{"compound": "TaF* + NH* formation from Ta(NH)F* on the (101̄1) plane of ε-TaN with a terminating N layer", "method": "harmonic transition-state theory on r2SCAN+rVV10//rev-vdW-DF2", "remark": "the same calculation in rev-vdW-DF2 missed its lab check on barriers; the saddle has no imaginary mode on a rigid slab", "decadic logarithm of the forward rate coefficient in s⁻¹ at 200 °C": 4.1, "decadic logarithm of the forward rate coefficient in s⁻¹ at 300 °C": 5.6, "decadic logarithm of the forward rate coefficient in s⁻¹ at 400 °C": 6.6, "log10 of the reverse rate constant in s⁻¹ at 300 °C, per site at unit coverages": 7.7}
{"compound": "m-zirconium(IV) oxide", "system": "Zr vacancy defect, charge -1, spin 1/2, about C1 symmetry, nucleus: O with 1 O at 1.31 Å and 2 Zr at 2.20 to 2.39 Å, 1.31 Å from the atom with the most spin", "method": "HSE06", "remark": "the state is in doubt", "smallest-magnitude principal value of the ¹⁷O hyperfine tensor [MHz]": 22.6, "¹⁷O HFC principal value Aii (second largest in magnitude) [MHz]": 26.7, "¹⁷O principal hyperfine coupling constant (largest in magnitude) [MHz]": -148, "core-polarization contribution to the ¹⁷O isotropic hyperfine coupling constant [MHz]": 46.4}
{"compound": "hydroxylated α-Al₂O₃(0001) (15.3 bridging OH/nm²)", "system": "band of the bend of OH bonded to two Al (the highest in wavenumber of 3 such; one mode per cell) at the reacting site after the step O-H* + SiMe3Cl → O-SiMe3* + HCl, cell area 1.4 nm²", "method": "r2SCAN+rVV10", "remark": "not checked against measurements; the product may have lower forms", "infrared band strength per cell for out-of-plane polarisation [km/mol]": 7.7}
{"compound": "free-standing (1̄11) slab of monoclinic (P21/c) HfO₂ with 6 cation layers", "system": "clean slab", "method": "one-shot HSE06 on r2SCAN+rVV10 orbitals and geometries", "remark": "not checked against measurements; the k-mesh can miss a band edge", "electron affinity from the bulk CBM, averaged over both surfaces [eV]": 2.27}
{"compound": "gas-phase reaction [Pb(NEt2)2]2 → 2 Pb(NEt2)2", "method": "a collision-limit estimate on PBE0-D3(BJ)", "remark": "not checked against measurements", "log10 of the upper limit to the high-pressure-limit rate constant (s⁻¹) at 200 °C": 5.9, "log10 of the upper limit to the high-pressure-limit rate constant (s⁻¹) at 300 °C": 8.5, "log10 of the upper limit to the high-pressure-limit rate constant (s⁻¹) at 400 °C": 10.3}
{"compound": "gas-phase ion-pair formation e⁻ + Ru(allyl)Br(CO)3 → Ru(allyl)Br(CO)2⁻ + CO⁺ + e⁻", "method": "ωB97M-V//ωB97X-D3(BJ)", "remark": "not checked against measurements", "thermochemical threshold at 0 K [eV]": 13.65}
{"compound": "SiH₃SiH₂ on Si-terminated C54-TiSi₂(111)", "method": "rev-vdW-DF2", "d_min(Si_ads-Si_surf) [Å]": 2.31, "shortest Si–Ti bond length between adsorbate and surface [Å]": 2.87, "shortest H–Ti bond length between adsorbate and surface [Å]": 1.97, "maximum Si–H bond distance in the adsorbate [Å]": 1.58, "intra-adsorbate Si–Si bond length [Å]": 2.35}
{"compound": "RhZn", "space_group": "No. 221", "system": "relaxed using the r2SCAN functional", "method": "r2SCAN + SOC + Boltzmann transport with a constant relaxation time", "remark": "the same calculation in r2SCAN missed its lab check on Hall coefficients for a constant mean free path", "normal Hall coefficient at 295 K (low field, negative for n-type conduction) [×10⁻¹⁰ m³/C]": 1.49}
{"compound": "a-InGaZnO₄ (cooling rate 270 K/ps)", "system": "O atom (neighbours Zn at 1.95 Å (which has 3 O), Zn at 2.07 Å (4 O), In at 2.16 Å (5 O), In at 2.20 Å (5 O); 2.7 Å from the defect) at an O vacancy holding two H (charge 0; as two H on metals; the missing O was bonded to 1 In, 1 Ga and 2 Zn; nearest metals Ga at 1.8 Å, Zn at 2.0 Å, In at 2.2 Å, Zn at 2.3 Å and In at 3.6 Å)", "method": "LAK ΔSCF on r2SCAN geometries", "remark": "not checked against measurements; a learned potential made the glass", "O 1s core-level binding energy shift relative to the O average in the defect-free film [eV]": -0.19}
{"compound": "amorphous phase of In-Ga-Zn-O with 5:1:3 cation stoichiometry", "system": "In atom (bonded to 5 O; 3.82 Å from the defect) at interstitial H (charge +1; as a hydroxyl; nearest metals Ga at 2.4 Å, Zn at 2.5 Å, Zn at 2.6 Å, Zn at 3.1 Å and Ga at 3.2 Å)", "method": "HSE06 on r2SCAN geometries", "remark": "such values missed their lab check, which had only other elements; a learned potential made the glass; includes a lasting rearrangement of the glass; the sign means little, as η is near 1", "¹¹⁵In nuclear quadrupole coupling constant (C_Q) [MHz]": 152}
{"compound": "homogeneous gas-phase silylation step SiHCl₃ + SiH₄ → SiH₃SiCl₃ + H₂", "method": "ωB97X-D3(BJ)", "entropy of the singlet transition state relative to the separated reactants at 298 K and 1 bar [J/(mol K)]": -138.7, "ΔZPVE from the separated reactants to the singlet TS [kJ mol⁻¹]": 1.5}
{"compound": "diamond cubic elemental silicon", "system": "defect pair of a Si self-interstitial and substitutional Sn, charge +2, C2v symmetry, atom: the defect's Si, with 9 Si and 1 Sn as neighbours", "method": "r2SCAN", "ωE (stiffest axis, all other atoms clamped) [cm⁻¹]": 252, "single-atom vibrational frequency along the axis of intermediate stiffness with all other atoms frozen [cm⁻¹]": 233, "Einstein wavenumber along the softest principal axis (all other atoms fixed) [cm⁻¹]": 232, "Einstein frequency along the stiffest axis (all other atoms fixed, 64-site supercell, single k-point) [cm⁻¹]": 255}
{"compound": "an N dangling bond (backed by two Si) with added H near the interface of SiO2 on Si3N4", "system": "6.6 Å into the amorphous Si3N4 from interface 2", "method": "HSE06", "remark": "one site in one model", "total spin magnetisation in charge state +1 [μB]": 1, "Hirshfeld spin moment of the N atom carrying the most spin, charge state +1 [μB]": 0.42}
{"compound": "bcc W(100) roughened by a compact island of about half a monolayer of its own atoms", "system": "slab supercell with a 161 Å² surface area per side", "method": "r2SCAN + Boltzmann transport", "remark": "this method missed its lab check; the bare face reconstructs in this cell", "complement of the specularity parameter, 1 - p (0 for specular scattering)": 0.811, "resistivity increase due to surface scattering times film thickness, per surface, for thick films [μΩ cm nm]": 15.78}
{"compound": "Al₃Ni", "space_group": "No. 62", "method": "TASK", "remark": "not checked against measurements", "a-axis ρ₀λ figure of merit in the constant-mean-free-path approximation [×10⁻¹⁶ Ω m²]": 18.8, "ρ₀λ product along b (constant mean free path approximation) [×10⁻¹⁶ Ω m²]": 13.2, "ρ₀λ product along c (constant mean free path approximation) [×10⁻¹⁶ Ω m²]": 16.7, "product of bulk resistivity and electron mean free path, averaged over current directions, with constant mean free path [×10⁻¹⁶ Ω m²]": 15.9}
{"compound": "Ga₂O₃ in the amorphous state", "system": "O atom (bonded to 3 Ga; 2.00 Å from the defect) at interstitial H (charge -1; as a hydroxyl; nearest metals Ga at 2.6 Å, Ga at 2.6 Å, Ga at 2.8 Å, Ga at 2.9 Å and Ga at 3.1 Å)", "method": "r2SCAN", "remark": "not checked against measurements; a learned potential made the glass; metals trap two of the electrons, and in HSE06 such forms are almost never as stable as charge +1; includes a lasting rearrangement of the glass; without the cell's charged background, about 0.2 eV higher per unit of positive charge; with the core hole its sign may differ", "initial-state O 1s core-level shift (CLS) from the mean O binding energy in the defect-free film [eV]": -0.02, "initial-state O 1s core-level shift (CLS) from the same atom's binding energy in the pristine structure [eV]": -0.01}
{"compound": "amorphous phase of In-Ga-Zn-O with 1:3:2 cation stoichiometry", "system": "Ga atom (bonded to 5 O at 1.88 to 2.04 Å), quenched structure 7, no defects", "method": "HSE06 on r2SCAN geometries", "remark": "such values missed their lab check; a learned potential made the glass", "C_Q(⁷¹Ga) [MHz]": -18.7}
{"compound": "single O atom inserted into amorphous MoN", "system": "in one cell, at the most stable site, with nearby atoms Mo 2.10, Mo 2.12, Mo 2.21, Mo 2.25, Mo 2.37 Å away", "method": "r2SCAN", "remark": "a most stable site has a host atom moved to another place, and a lower one may have been missed; a learned potential made the glass", "Bader charge on O [e]": -1.18, "approximate V̄_O per atom [Å^3]": 0.4, "maximum host-atom displacement (N atom) [Å]": 2.77}
{"compound": "the reaction N2H4* → NH2NH* + H* on Rh(111) precovered with 1.3 acac per nm²", "system": "1.57 nm² cell, acac: acetylacetonate", "method": "optB88-vdW//rev-vdW-DF2", "remark": "the same calculation in rev-vdW-DF2 missed its lab check on clean surfaces' barriers; any barrier to entering the layer is left out", "apparent activation barrier, referenced to the gas-phase reactant [eV]": -0.80}
{"compound": "amorphous Ga₂O₃ with one added Cu atom", "system": "charge q = +2, EF − E_VBM = Eg/2, mean of the per-cell minimum-energy sites", "method": "PBEsol on r2SCAN geometries", "remark": "not checked against measurements; a learned potential made the glass; the glass settled further in some cells", "E_sol (ref. bulk Cu) [eV]": -0.53, "solution energy referenced to the isolated Cu atom [eV]": -4.60}
{"compound": "CH₃C(C)CC(CH₂)CH₂ + O → CH₃C(C)CC(CH)CH₂ + OH reaction with all species adsorbed on Ru(101̄5)", "method": "optB88-vdW//rev-vdW-DF2", "remark": "not checked against measurements", "energy of reaction with all species adsorbed separately [eV]": 0.35}
{"compound": "short-circuited Mo(110)/Hf₀.₅Zr₀.₅O₂(001)/Mo(110) capacitor with a polar Pca2_1 film", "system": "8 cation planes thick, ordered alloy, bcc Mo strained to fit the film, abrupt single-domain model, polarization counted from cubic fluorite, with 1 O added for each outermost cation at its top interface, polarized toward the top interface", "method": "PBEsol with a finer k-mesh on r2SCAN+rVV10 geometries", "remark": "not checked against measurements; includes any change in the interface's reconstruction", "uncorrected oxygen incorporation energy at the stoichiometric interface with respect to O₂ at 0 K [eV per O added]": -4.05}
{"compound": "P in place of one Zr atom 1.1 Å below the Si-terminated ZrSi2(021) surface", "system": "axes c < a < b, P relaxes off the site", "method": "BEEF-vdW on rescaled rev-vdW-DF2 geometries", "remark": "the same calculation in rev-vdW-DF2 missed its lab check on pure metals; a whole plane shifted sideways, so it may depend on the slab's size; metastable, as a structure with a displaced host atom lies lower", "E_subst for P replacing Zr, with μ(P) = E(PH₃, gas) − (3/2)E(H₂, gas) and μ(Zr) = E(solid Zr) per atom [eV]": 3.07}
{"compound": "Si–V pair (neutral atoms, isolated)", "system": "putative electronic ground state", "method": "scalar-relativistic r2SCAN", "energy of the highest occupied orbital at an internuclear distance of 0.45 Å [eV]": -3.86, "energy of the highest occupied orbital at an internuclear distance of 0.5 Å [eV]": -4.36, "energy of the highest occupied orbital at an internuclear distance of 0.6 Å [eV]": -4.79, "energy of the highest occupied orbital at an internuclear distance of 0.7 Å [eV]": -4.00, "energy of the highest occupied orbital at an internuclear distance of 0.8 Å [eV]": -3.91, "energy of the highest occupied orbital at an internuclear distance of 0.9 Å [eV]": -3.44}